First-principles data

harmonic transition-state theory on rev-vdW-DF2 gives the reaction Ir(C2H4)2(Cp)* → Ir(cyclo[CCHCHCHCH])(C2H4)2* + H* on Ir(111) precovered with 5.6 CO per nm² (surface cell area 1.61 nm²) (remark: this method missed its lab check on clean surfaces' barriers; may be too fast, as any rise to the separated fragments isn't counted) a lg(k_fwd/s⁻¹) at 200 °C of 10.2, a lg(k_fwd/s⁻¹) at 300 °C of 10.7 and a lg(k_fwd/s⁻¹) at 400 °C of 11.1. ωB97X-D3(BJ) gives the gas-phase protolysis SiBr4 + H2O2 → SiBr3OOH + HBr a first reactant's reacting Si–Br bond length of 2.18 Å, a Mayer's bond order for the reacting silicon-bromine bond in the first-listed reactant of 1.26, a Hirshfeld atomic charge on silicon in reactant 1 of 0.25 e, a H–O bond length (reacting bond, second reactant) of 0.97 Å and a Mayer bond order of the reacting H-O bond in the second reactant of 0.98. HISS predicts that Bi on Si's site next to Te on Si's site in diamond cubic Si (Fd-3m) (net spin 0 μB at charge +1 and 1 μB at charge 0) (remark: it has rearranged away from the named sites; depends on the cell's size; such values missed their lab check) has a 0 K emission peak width (FWHM) for capture of a VBM hole by the 0 charge state of 0.07 eV. r2SCAN predicts that an In atom (bonded to 5 O; 3.31 Å from the defect) at an O vacancy holding one H (charge +1; as H on metal; the missing O was bonded to 2 In and 1 Zn; nearest metals Zn at 1.9 Å, In at 2.2 Å, In at 2.5 Å, Zn at 3.2 Å and In at 3.2 Å) in amorphous In-Zn oxide (In:Zn = 5:1) (remark: such values missed their lab check, which had only other elements; a learned potential made the glass; the sign means little, as η is near 1) has a ¹¹⁵In C_Q of 170 MHz and an asymmetry parameter η of the electric field gradient tensor of 0.93. HSE06 + one-dimensional multiphonon theory gives an indium–oxygen divacancy (V_In–V_O) in bixbyite In2O3 (Ia-3) (at the In site with 6 O neighbors (average distance 2.19 Å), spin moment 1 μB in the +2 charge state and 0 μB in the +1 charge state) (remark: one charge is never the lowest (negative U); a lower electronic state was found; other routes probably dominate; such values missed their lab check badly, and real capture can be far faster) a direct NMP electron capture cross section, 300 K, charge state +2 of 1.5e-17 cm², a direct NMP electron capture cross section, 150 K, charge state +2 of 1.9e-17 cm², a direct NMP electron capture cross section, 450 K, charge state +2 of 1.2e-17 cm², a Cn (300 K, direct multiphonon capture, defect charge q = +2 before capture) of 3.7e-10 cm³/s and an activation energy of the electron capture cross-section near 300 K, charge state +2 of -0.01 eV. ωB97X-D3(BJ) gives the transition state of the gas-phase protolysis Al(C2H5)(NH2)2 + NH3 → Al(NH2)3 + C2H6 (singlet path) a r(H–C) for the bond being formed of 1.45 Å and a Mayer bond order (MBO) of the H–C bond being formed of 0.39. RPBE on rescaled PBEsol geometries predicts that the cubic Rh (650) surface (Fm-3m) (vicinal to (110), no surface reconstruction) (remark: not checked against measurements) has an E_vac − EF of 4.40 eV. In the lab, Rh (fcc, Fm-3m) shows a work function of 4.8 eV (photoelectric). PBEsol predicts that a lone W adatom on the Ni-alloyed Ta(110) surface, with Ni in 25% of top-layer sites (remark: not checked against measurements; the adatom is metastable, as it's lower once it enters or rearranges the surface; it may sink or react before it hops; the added element's arrangement is assumed) has a lowest-barrier direction's hop activation energy of 1.846 eV and an Ea (exchange mechanism, adatom with surface atom) of 0.105 eV. rev-vdW-DF2 gives the decomposition of CH3OH* to CH3O* and H* on the Sc/Si-terminated (010) surface of ScSi indexed with c < a < b (remark: this method missed its lab check) an activation barrier relative to the adsorbed reactant of 0.40 eV and an Ea,app (from the gas-phase reactant) of -0.56 eV. r2SCAN predicts that monoclinic Cu6Sn5 (C2/c) (η′-phase structure, axes b < c < a, β = 98°, in shear on (110) along [-110], other stresses relaxed) has a strain along the plane normal under 1.4% shear of 0.0 %, a strain along the plane normal under 3.5% shear of 0.0 %, a strain along the plane normal under 7% shear of 0.1 %, a strain along the plane normal under 10.5% shear of 0.6 %, a strain along the plane normal under 14% shear of 1.2 % and a strain along the plane normal under 17.5% shear of 1.8 %. r2SCAN with HSE06 band edges predicts that a C-for-As substitution (C_As) in cubic ordered AlSb0.125As0.875 (F-43m) (ordered alloy, 24g site, 4 Al nearest neighbours at a mean 2.47 Å, under the growth conditions most favourable to the defect, Δμ_C = 0 eV, Δμ_As = -0.86 eV) (remark: not checked against measurements) has a defect formation energy of the -1 charge state for EF at the valence band edge of 2.08 eV and a defect formation energy with EF halfway between the VBM and CBM of 1.26 eV. rev-vdW-DF2 predicts that the reaction RhF6* → RhF5* + F* on Al/Rh-terminated RhAl(110) precovered with 4.0 C2H5 per nm² (1.01 nm² cell) (remark: the layer rearranges into a higher form than its reference, and a lower one may exist) has a Rh-F bond length in the transition state (breaking bond) of 2.75 Å, a ν‡ (magnitude of the imaginary frequency, fixed slab) of 47 cm-1, a q_Bader(ads) at the TS of -2.57 e and a ΔZPE‡ (forward) of -0.02 eV. r2SCAN+rVV10 predicts that a free-standing (111) slab of cubic (Fm-3m) ZrO2 with 5 cation layers (HF coverage of 1 per 45 Å² on each side) (remark: not checked against measurements; the film left that phase as it relaxed, and what it became depends on the search) has an ECoN in cation layer 1 from the surface (mean of both sides) of 6.0, an ECoN in cation layer 2 from the surface (mean of both sides) of 6.8 and an ECoN in cation layer 3 from the surface (mean of both sides) of 6.9. r2SCAN gives cubic RuSi (Pm-3m) (shear plane (112), shear direction [-1-11], remaining stresses zero) a lowest phonon frequency at 10.5% shear strain (small-supercell wavevectors, translational modes excluded, negative if imaginary) of 2.86 THz and a lowest phonon frequency at 14% shear strain (small-supercell wavevectors, translational modes excluded, negative if imaginary) of 2.08 THz. r2SCAN gives GaAs (F-43m) with Ca on 1.56% of the Ga sites (3.4×10²⁰ cm⁻³) (periodic array of neutral dopants, at the undoped r2SCAN lattice) (remark: not checked against measurements) a SOC-induced change in E_VBM − EF (undoped host, rigid-band approximation, same hole concentration) of 0.086 eV. rev-vdW-DF2 predicts that adsorbed CH3Cl on the Al-terminated ZrAl3(110) slab in the D0₂₃ structure has a shortest adsorbate-to-substrate Cl–Al bond distance of 2.72 Å, a longest C–H bond in the adsorbed species of 1.10 Å and an adsorbate C–Cl bond length of 1.81 Å. r2SCAN+rVV10 gives a Cd-for-Mg substitution (Cd_Mg) in tetragonal ordered Mg0.5Zn0.5Se (P-4m2) (alloy with an ordered atomic arrangement) a Bader charge on Cd for defect charge state q = 0 of 0.80 e. r2SCAN predicts that an O atom (of a hydroxyl; neighbours Ga at 1.82 Å (which has 4 O), Zn at 1.99 Å (4 O); H at 1.000 Å; 1.0 Å from the defect) at interstitial H (charge -1; as a hydroxyl; nearest metals Ga at 2.3 Å, Zn at 2.4 Å, In at 2.9 Å, Zn at 3.1 Å and In at 3.3 Å) in amorphous indium gallium zinc oxide with an atomic ratio of In:Ga:Zn = 2:1:2 (remark: such values missed their lab check; a learned potential made the glass; the structure isn't a minimum in HSE06; metals trap two of the electrons, and in HSE06 such forms are almost never as stable as charge +1; includes a lasting rearrangement of the glass) has a nuclear quadrupole coupling constant C_Q of ¹⁷O of 6.57 MHz and an asymmetry parameter η of the electric field gradient tensor of 0.44. r2SCAN gives Ni on the Ga sublattice at the As-terminated core of the Frank partial dislocation of vacancy character in cubic GaAs (F-43m) (Burgers vector b = 1/3⟨111⟩, dislocation line ∥ ⟨110⟩, stacking fault plane (111), most stable core found, defect spacing along the line 16.0 Å) (remark: this method missed its lab check in Si; includes the potential of a charged line, which depends on the cell) a defect–dislocation binding energy for q = -1, positive for attraction of 0.67 eV. transition-state theory on RPBE with r2SCAN+rVV10's prefactor predicts that a lone Pd adatom at a step of Pt(100) whose edge runs along a close-packed row (remark: the same calculation in r2SCAN+rVV10 missed its lab check on barriers; the prefactor is assumed, and may be tenfold off) has a frequency per pathway of exchange descent at the step edge at 25 °C of 3.7e-07 s⁻¹, a frequency per pathway of exchange descent at the step edge at 100 °C of 0.0023 s⁻¹, a frequency per pathway of exchange descent at the step edge at 250 °C of 47 s⁻¹ and a frequency per pathway of exchange descent at the step edge at 400 °C of 12000 s⁻¹. LAK ΔSCF on r2SCAN geometries gives the O atom (of those within 4 Å) whose 1s level changes most at an O vacancy holding one H (charge +1) in amorphous indium gallium zinc oxide with an atomic ratio of In:Ga:Zn = 5:1:6 (remark: not checked against measurements; a learned potential made the glass; without the cell's charged background, about 0.2 eV higher per unit of positive charge; some sites include a lasting rearrangement of the glass) an average O 1s binding energy shift of 21 sites with respect to the O average in the defect-free film of 0.16 eV, an O 1s chemical shift with respect to the average O 1s binding energy in the defect-free film, lowest of 21 sites of -0.67 eV, a highest O 1s core-level shift among 21 sites, relative to the mean O 1s binding energy of the defect-free film of 0.83 eV, a site-averaged oxygen 1s core-electron binding energy shift (ΔCEBE) for the 3 sites bonded to 2 indium and 1 gallium atoms, relative to the oxygen mean in the defect-free film of 0.30 eV, a site-averaged oxygen 1s core-electron binding energy shift (ΔCEBE) for the 3 sites bonded to 2 indium and 1 zinc atoms, relative to the oxygen mean in the defect-free film of 0.08 eV and a site-averaged oxygen 1s core-electron binding energy shift (ΔCEBE) for the 7 sites bonded to 1 indium and 3 zinc atoms, relative to the oxygen mean in the defect-free film of 0.10 eV. optB86b-vdW on r2SCAN geometries gives Co diffusion via vacancies in cubic AuAl2 (Fm-3m) (occupying the Al lattice site, associated with a missing Al atom) (remark: not checked against measurements) a solute–vacancy binding enthalpy at 0 K (positive when the pair is bound) of 0.54 eV. LDA on r2SCAN+rVV10 geometries predicts that (001)-oriented polar orthorhombic ZrO2 (space group Pca2_1) between short-circuited titanium-terminated TiN(111) electrodes (8-cation-layer film, NaCl-type TiN coherently strained to it, single domain, atomically abrupt interfaces, cubic fluorite as the polarization reference) (remark: not checked against measurements; a band edge is near the Fermi level in r2SCAN+rVV10, so carriers may spill into the film) has an out-of-plane electric field E_film (negative if opposed to the polarization P) of -2.4 MV/cm. r2SCAN on HSE06 geometries gives the complex formed by a Zr-for-Hf substitution and an O self-interstitial (Zr_Hf–O_i) in o-HfO2 (Pca2_1) (charge -1, spin 1/2, about C1 symmetry, nucleus: O with 1 O at 2.00 Å and 4 Hf at 2.07 to 2.88 Å, part of the defect and with the most spin) (remark: this charge is never the stable one; the electron may be partly the host's own; in a test radical the isotropic part was over 25% off the all-electron value) a ¹⁷O hyperfine coupling (Axx + Ayy + Azz)/3 of -90.9 MHz and an electron–nuclear dipolar coupling constant T for ¹⁷O (A∥ = A_iso + 2T) of -86.3 MHz. PBE0-D3(BJ)/SMD//B3LYP-D4 predicts that the aqueous cleavage of the Ge-Ge bond of GeH(GeH3)(OH)-GeH3 (a cluster model of germanium) by HF with H3O⁺ (3 further explicit waters, etchant at 1 mol/L, its parts already together, associative path) (remark: this method missed its lab check; the change with temperature is unreliable; ωB97M-V's barriers for Ge and SiGe are far above those from measured etch rates) has a base-10 logarithm of the per-bond Eyring rate in s⁻¹ at 80 °C and a pre-associated etchant concentration of 1 mol L⁻¹ of -9.9. TASK gives interstitial H near the interfaces of the HfO2/SiO2/Si(110) structure (1.8 Å into the amorphous SiO2 from interface 1, the upper (110) face of Si against SiO2, bonded to 1 O at charge +1, bonded to 1 Hf + 1 Si at charge -1) (remark: one site in one model; a metastable level in HSE06; the H stays a proton, with its electrons on the stack's own atoms; the same calculation in HSE06 missed its lab check) a thermodynamic charge-state transition energy (+1/0) from the top of the silicon valence band of 0.97 eV. PBEsol on HSE06 geometries gives the complex formed by a Li-for-Ga substitution and an O-for-N substitution (Li_Ga–O_N) in GaN (charge 0, spin 1/2, about Cs symmetry, nucleus: Ga with 4 N at 1.94 to 1.95 Å, 4.38 Å from the atom with the most spin, mean of 2 alike) a nuclear quadrupole coupling constant (NQCC) of gallium-69 of 1.77 MHz and a net unpaired spin inside the atomic Voronoi polyhedron of 0.001 electrons. HSE06 gives trivalent Ge center back-bonded to two Ge atoms and one O atom near the Ge(001)/SiO2 interface (0.6 Å into the Ge from interface 1, total charge 0, reaction: Ge• + H2 → Ge-H + H) (remark: one path at one site in one model; not checked against measurements) an asymptotic reaction energy (separated reactants to separated products) of 1.40 eV. r2SCAN+rVV10 predicts that the band of the Hf-O stretch of OH bonded to Ga and Hf (mixed with the skeletal bend at Ga bonded to two C and two O; one mode per cell) at the reacting site after the step Hf-O-H* + GaMe3 → Hf-O-GaMe2* + CH4 (earlier: HfCl4 binds at O-H and loses Cl as HCl, then H2O replaces the grafted group's Cl with OH, releasing HCl (three times)) on low-cristobalite SiO2(101) (single-silanol coverage: 4.9 nm⁻²) (cell area 1.6 nm²) (remark: such values missed their lab check in r2SCAN+rVV10; the product may have lower forms) has a harmonic frequency of 552 cm-1. BEEF-vdW on rev-vdW-DF2 geometries predicts that an ordered monolayer of the carboxylic acid C12H22O2 (R-COOH → RCOO* + ½ H2, R = undec-10-enyl) on unfunctionalized RuAl(110) (remark: this kind of calculation missed its lab check; r2SCAN+rVV10's magnetism here may be an artefact) has a most favourable monolayer density in terms of energy per molecule (of 3.19, 3.99 and 5.32) of 3.99 molecules/nm². LC-ωPBE-D3(BJ)/SMD//B3LYP-D4 gives H2O2-mediated Ga-N cleavage of cluster Ga(NH2)2(NH3)-NHGa(NH2)2(NH3) (modelling GaN) in aqueous solution, O-O bond kept (extra explicit H2O: 3, etchant: 1 mol/L, path: alternative to lowest found, mechanism: metal binds incoming group first) (remark: this method missed its lab check; the metal has fewer neighbors than in many solids, so may react far more easily than its film; the metal may hold too few waters; ωB97M-V's barriers on metals are below measured ones; forms with a further bridge, which can be much lower, were left out) a Gibbs free energy barrier at 25 °C (largest rise from the reactants or any preceding minimum) of 45.9 kJ/mol. r2SCAN+rVV10//rev-vdW-DF2 gives the reaction NiCp(NO)* + H* → Ni(NO)* + CpH* on Ni/Si-terminated NiSi(010) (axes b < a < c) (remark: this method puts whole depositions too far uphill) an energy change of the surface reaction, each species adsorbed on its own of -0.62 eV.